cubic Pd3In (Pm-3m)
functional: r²SCAN
highest phonon frequency ω_max: 206 cm⁻¹
arithmetic mean of the phonon frequencies: 126 cm⁻¹
Debye temperature from the mean phonon frequency: 242 K
max. phononic bandgap width: 0 cm⁻¹
ZPE: 23.4 meV per atom
heat capacity per unit mass at constant volume and 298 K: 0.222 J g⁻¹ K⁻¹

ScSe2 (C2/m), electrons
functional: r²SCAN + SOC
remark: The undoped crystal's own electrons and holes change the coefficient by 10 μV/K or more up to 10¹⁹ per cm³ at 600 K and up to 10¹⁹ at 900 K, and the second set's often at heavier doping and lower temperature too. Those values hang on the gap, and on giving electrons and holes the same relaxation time. r2SCAN usually makes a gap too narrow. HSE06 gives these bands a gap of 0.87 eV
absolute Seebeck coefficient S(T = 600 K) at doping level N = 1e+18 cm⁻³: -149 μV K⁻¹
absolute Seebeck coefficient S(T = 600 K) at doping level N = 1e+19 cm⁻³: -359 μV K⁻¹
absolute Seebeck coefficient S(T = 600 K) at doping level N = 1e+20 cm⁻³: -193 μV K⁻¹
absolute Seebeck coefficient S(T = 600 K) at doping level N = 1e+21 cm⁻³: -62 μV K⁻¹

orthorhombic Ba4PdTaO8 (Cmmm)
functional: r²SCAN
remark: without LO-TO splitting
top zone-centre optical mode: 774 cm⁻¹

Ga3AsTeSe2 (Cm), electrons
functional: r²SCAN + SOC
remark: The undoped crystal's own electrons and holes change the coefficient by 10 μV/K or more up to 10¹⁸ per cm³ at 600 K and up to 10¹⁸ at 900 K, and the second set's often at heavier doping and lower temperature too. Those values hang on the gap, and on giving electrons and holes the same relaxation time. r2SCAN usually makes a gap too narrow. HSE06 gives these bands a gap of 0.85 eV
absolute Seebeck coefficient S(T = 300 K) at doping level N = 1e+18 cm⁻³: -226 μV K⁻¹
absolute Seebeck coefficient S(T = 300 K) at doping level N = 1e+19 cm⁻³: -81 μV K⁻¹
absolute Seebeck coefficient S(T = 300 K) at doping level N = 1e+20 cm⁻³: -43 μV K⁻¹

tetragonal ordered Mg0.75Zn0.25O (P4/mmm)
functional: r²SCAN
temperature coefficient of the conduction band edge at 300 K (fixed lattice): -0.25 meV/K
fixed-lattice zero-point renormalisation of the conduction band edge: -194 meV
phonon-induced CBM shift at T = 300 K in a fixed cell: -227 meV

Y2MnPdO6 (P21/c)
functional: r²SCAN+U
one-dimensional rms displacement of Y atoms at 298 K: 0.070 Å
one-dimensional rms displacement of Mn atoms at 298 K: 0.057 Å
one-dimensional rms displacement of Pd atoms at 298 K: 0.061 Å
one-dimensional rms displacement of O atoms at 298 K: 0.081 Å

rhombohedral LuSF (R-3m), at 600 K
functional: r²SCAN
lattice thermal conductivity κL: 2.7 W/m-K
kL (no isotope scattering): 2.7 W/m-K
lattice contribution to the thermal conductivity with 100 nm grains: 2.1 W/m-K
lattice thermal diffusivity (D_lat): 1.2 mm²/s
heat capacity at constant volume (Cv): 2.20 MJ/(m³ K)
heat-capacity-weighted relative anharmonic linewidth (% of phonon frequency): 7.3

orthorhombic VO2 (Pbca), at 300 K
functional: r²SCAN+U
remark: These force constants put the top of the spectrum at 813 cm⁻¹, where frozen waves give 856, so the fit is doubtful
wavenumber below which vibrational modes carry 50% of the heat current: 102 cm⁻¹
wavenumber below which vibrational modes carry 90% of the heat current: 253 cm⁻¹